* hexagonal Ba3InRuIrO9 [P63mc]: r2SCAN (remark: may be too low, without LO-TO splitting) maximum phonon wavenumber 776 cm⁻¹
* La4Al2O9 [P21/c]: r2SCAN maximum phonon wavenumber 888 cm⁻¹, highest zone-centre LO frequency 888 cm⁻¹, average phonon frequency ⟨ω⟩ 339 cm⁻¹, Debye temperature θD from the average phonon frequency 650 K, widest phononic band gap 111 cm⁻¹, zero-point vibrational energy (ZPVE) 63.0 meV per atom
* SrLaCuS3 [Pnma]: r2SCAN maximum phonon wavenumber 308 cm⁻¹, highest zone-centre LO frequency 303 cm⁻¹, average phonon frequency ⟨ω⟩ 169 cm⁻¹, Debye temperature θD from the average phonon frequency 324 K, widest phononic band gap 26 cm⁻¹, zero-point vibrational energy (ZPVE) 31.4 meV per atom
* grumiplucite (Bi2HgS4): r2SCAN+rVV10 maximum phonon wavenumber 353 cm⁻¹, highest zone-centre LO frequency 353 cm⁻¹, average phonon frequency ⟨ω⟩ 156 cm⁻¹, Debye temperature θD from the average phonon frequency 299 K, widest phononic band gap 23 cm⁻¹, zero-point vibrational energy (ZPVE) 29.0 meV per atom
* aragonite-type lead carbonate: r2SCAN maximum phonon wavenumber 1509 cm⁻¹, highest zone-centre LO frequency 1509 cm⁻¹, average phonon frequency ⟨ω⟩ 486 cm⁻¹, Debye temperature θD from the average phonon frequency 932 K, widest phononic band gap 409 cm⁻¹, zero-point vibrational energy (ZPVE) 90.4 meV per atom
* TiNbO4 [P21/c]: r2SCAN+U (remark: has imaginary modes; may be too low, without LO-TO splitting) maximum phonon wavenumber 837 cm⁻¹
* tetragonal YTiGe [I4/mmm]: r2SCAN maximum phonon wavenumber 252 cm⁻¹, average phonon frequency ⟨ω⟩ 165 cm⁻¹, Debye temperature θD from the average phonon frequency 316 K, widest phononic band gap 0 cm⁻¹, zero-point vibrational energy (ZPVE) 30.6 meV per atom, heat capacity per unit mass at constant volume and 298 K 0.338 kJ/(kg K)
* orthorhombic Sn2IF3 [C2221]: r2SCAN maximum phonon wavenumber 441 cm⁻¹, highest zone-centre LO frequency 441 cm⁻¹
* GeSbTe3 [R-3]: r2SCAN+rVV10 maximum phonon wavenumber 290 cm⁻¹, average phonon frequency ⟨ω⟩ 109 cm⁻¹, Debye temperature θD from the average phonon frequency 209 K, widest phononic band gap 60 cm⁻¹, zero-point vibrational energy (ZPVE) 20.3 meV per atom, heat capacity per unit mass at constant volume and 298 K 0.210 kJ/(kg K)
* rhombohedral thallium bismuth selenide [R-3m]: r2SCAN+rVV10 maximum phonon wavenumber 168 cm⁻¹, highest zone-centre LO frequency 161 cm⁻¹, average phonon frequency ⟨ω⟩ 85 cm⁻¹, Debye temperature θD from the average phonon frequency 163 K, widest phononic band gap 0 cm⁻¹, zero-point vibrational energy (ZPVE) 15.8 meV per atom
* monoclinic lead sesquioxide [P21/c]: r2SCAN maximum phonon wavenumber 565 cm⁻¹, average phonon frequency ⟨ω⟩ 249 cm⁻¹, Debye temperature θD from the average phonon frequency 479 K, widest phononic band gap 11 cm⁻¹, zero-point vibrational energy (ZPVE) 46.4 meV per atom, heat capacity per unit mass at constant volume and 298 K 0.232 kJ/(kg K)
* matsubaraite (Sr4Ti5Si4O22) [C2/m]: r2SCAN maximum phonon wavenumber 1147 cm⁻¹, highest zone-centre LO frequency 1146 cm⁻¹, average phonon frequency ⟨ω⟩ 421 cm⁻¹, Debye temperature θD from the average phonon frequency 807 K, widest phononic band gap 21 cm⁻¹, zero-point vibrational energy (ZPVE) 78.3 meV per atom